BF4Rb [Pnma], (100) surface, terminated by Rb over F, from the bulk band edges by DFT-r2SCAN => electron affinity -0.52 eV
GaAs0.891P0.109 [F-43m], randomly substituted solid solution by DFT-HSE06 => gaps to the conduction edge at other points (L) 1.80 eV
CaO8P2Sr2 [R-3m], (0001) surface, terminated by Sr over 3 O, from the bulk band edges by DFT-r2SCAN => ionization potential 4.28 eV
Fe3P [I-4], neutral P vacancy (V_P), P-rich conditions by DFT-r2SCAN => formation energy 2.20 eV
MgSe4Zn3 [P-43m], N incorporated on the Se sublattice (N_Se) by r2SCAN with HSE06 band edges (remark: further charges may be stable) => unpaired electrons (charge 0) 1, unpaired electrons (charge -1) 0.00
Ag2GeO3 [P2_12_12_1], (010) surface, terminated by O over O and AgGe by DFT-r2SCAN => calculated gap at face 0.43 eV
BeCdGe2P4 [I-4], Ge-on-Cd antisite defect (Ge_Cd), at the allowed chemical potentials that minimize its formation energy by r2SCAN with HSE06 band edges (remark: further charges may be stable) => formation energy with Fermi level at valence band top (charge +2) -1.14 eV, formation energy with Fermi level at valence band top (charge +1) 0.06 eV, formation energy with Fermi level at valence band top (charge 0) 1.47 eV
PaZrSe4 [C2/m] by r2SCAN+rVV10 => layer thickness between outermost nuclei 3.16 Å, layer strain when freed 0.0 %, layer spacing in the crystal 6.22 Å, shortest contact between layers 3.84 Å
jeremejevite Al6B5F3O15, (0001) surface, terminated by BO3 over 3 Al by DFT-r2SCAN => filled surface states above valence top 1.16 eV, empty surface states below conduction bottom 0.51 eV, tensile surface stress averaged over directions 0.6 N/m
CaGe2Zn2 [I4/mmm], (001) surface, terminated by half a layer of Ca over Ge by DFT-r2SCAN => surface energy 0.70 J/m²
Ce2InPt2 [P4/mbm], (201) surface, terminated by half a layer of In over Ce by DFT-r2SCAN => surface energy 1.18 J/m²
OSe3Te [P1], N incorporated on the O sublattice (N_O), lattice site 1a (0.33 0.8 0.02), growth environment most favourable for its incorporation by r2SCAN+rVV10 with HSE06 band edges (remark: further charges may be stable) => formation energy with Fermi level in mid gap 2.20 eV